Calculated properties

ScAlN2 in R-3m, (10-10) surface, 5.3 Å film
functional: GGA-PBEsol
electron affinity: 4.11 eV